Calculated properties

surface-hydroxylated m-ZrO₂(-111) (4.5 OH_br/nm²), surface Zr atom (bonded to 6 O, and to O of the adsorbate; 1.7 Å below the adsorbate-free surface's top heavy atom) beside reacted BuPO3H2 (split into C4H10O3P (on Zr) and H (on O)), surface coverage 0.75 nm⁻² | HSE06 ΔSCF on r2SCAN+rVV10 geometries (remark: its lab check passed, but had no case like this; other products may be lower; less sure for a transition metal in a compound) | core-level Zr 3d5/2 binding-energy shift (relative to the substrate's own line) 0.12 eV